DFT results

Crystal & System & Theory & Remark & Defect-induced initial-state Ti 2p core-level shift for one atom 1.6 Å from the defect center [eV] & Defect-induced initial-state O 1s core-level shift for one atom 1.7 Å from the defect center [eV] & Defect-induced initial-state N 1s core-level shift for one atom 2.2 Å from the defect center [eV] & Change in N 1s binding energy on introducing the defect (initial-state model, single-atom value, 3rd highest among 3 kinds of site 2.3 Å from the defect centre) [eV] & Defect-induced initial-state N 1s binding-energy shift for one atom 2.3 Å from the defect center (2nd highest value among 3 site types at that distance) [eV] & Defect-induced N 1s core-level binding energy shift (initial-state approximation, single atom at 2.3 Å from the defect centre, highest-valued of 3 groups there) [eV] \\
\hline
sandwich of non-crystalline HfO$_{2}$ between TiN(001) slabs (oxygen content raised by 5.2 atoms per nm²) & Ti vacancy (in the electrode's outer plane; nearest its centre are Ti at 1.6 Å, O at 1.7 Å and N at 2.2 Å) in a stack & PBEsol on r²SCAN geometries & atoms' shifts narrowly missed their lab check; one small model of the interface; the stack has a lower, rebuilt form; atoms move off their sites & -0.55 & -0.21 & -0.62 & -0.59 & -0.44 & -0.38 \\